Calculated properties

Sb2SSe2 (R3m), 2D sheet, 1 layer | PET-OMat-S+D3(BJ) (machine-learned potential) | cleavage energy 0.35 J/m2
SnGeIn4Te8 (C2/m), sheet, 2 layers | rVV10 | cleavage energy 0.29 J/m2
Mo4WSe10 (Cm), 2D sheet, 2 layers | rVV10 | cleavage energy 0.48 J/m2
Ta2Te2Se (C2/m), 2D sheet, 1 layer | rVV10 | cleavage energy 0.48 J/m2
W2S2SeTe (Cm), 2D sheet, 2 layers | PET-OMat-S+D3(BJ) (machine-learned potential) | cleavage energy 0.57 J/m2
arsenious oxide (As2O3) (C2), 2D sheet, 2 layers | HSE06+D3 | cleavage energy 0.15 J/m2
In3SeF7 (P3m1), 2D sheet, 1 layer | HSE06+D3 | cleavage energy 0.08 J/m2
PtSn4S8Se2 (Cm), 2D sheet, 1 layer | optB88-vdW | cleavage energy 0.36 J/m2
GeTiTe3 (R-3), 2D sheet, 1 layer | r²SCAN+D3(BJ) (remark: doubtful) | cleavage energy 0.33 J/m2
SnGeS2Se2 (P21/m), 2D sheet, 2 layers | rVV10 | cleavage energy 0.40 J/m2
Re2CoO8 (P-3m1), 2D sheet, 1 layer | rev-vdW-DF2 | cleavage energy 0.37 J/m2
Al2Si2P3Br3 (P31m), 2D sheet, 3 layers | rev-vdW-DF2 | cleavage energy 0.27 J/m2
WMoS3Te (Cm), sheet, 2 layers | PET-MAD-S 1.6+D3(BJ) (machine-learned potential) | cleavage energy 0.53 J/m2
Hf4TiSSe9 (Cm), sheet, 2 layers | rVV10 (remark: doubtful: differences from other cells or methods may come from unequal k-meshes, smearings or other settings) | cleavage energy 0.43 J/m2
AlSiTe (R-3m), 2D sheet, 2 layers | LDA+SOC | cleavage energy 0.15 J/m2
Y2GeCl2 (R-3m), 2D sheet, 3 layers | rVV10 | cleavage energy 0.27 J/m2
Sn2SSe (Pmc21), sheet, 2 layers | LDA | cleavage energy 0.45 J/m2
Sb4STe5 (C2/m), 2D sheet, 1 layer | HSE06+D3 | cleavage energy 0.25 J/m2
Ga2In4Te3Se3 (Cm), 2D sheet, 2 layers | rVV10 | cleavage energy 0.36 J/m2
FeCa2O3Br (P4/nmm), 2D sheet, 1 layer | r²SCAN+D3(BJ) (remark: not the ground state) | cleavage energy 0.32 J/m2
Te2Se (P63mc), 2D sheet, 4 layers | r²SCAN+D3(BJ) | cleavage energy 0.42 J/m2
gallium monotelluride (GaTe) (R-3m), 2D sheet, 1 layer | rVV10 | cleavage energy 0.32 J/m2
HfTeSe4 (C2/m), 2D sheet, 1 layer | rVV10 | cleavage energy 0.38 J/m2
SnTiS3Se (Pm), 2D sheet, 2 layers | PET-OMat-S+D3(BJ) (machine-learned potential) | cleavage energy 0.40 J/m2